Zn3Hg3S4Se2 (space group P1, no. 1) | PBE0 | computed E_gap 1.9 eV
Heusler Ni2MnSn, (110) surface, slab thickness = 6.3 Å | LDA | electron work function 4.6 eV
Ti2AlSi2Ge (space group C2) | PBE (remark: doubtful: it includes the strain energy of another functional's geometry) | ΔE_mix vs. Fdd2 TiSiGe and Fdd2 TiAlSi -9.143 meV atom⁻¹
titanium gold copper silicide (Ti2AuCuSi4) (space group P-4m2, no. 115), Ta replacing Ti, sublattice concentration 1/8 | PBE+rVV10L | electronic density of states near the Fermi level (within about 0.4 eV) 0.402 states/eV per atom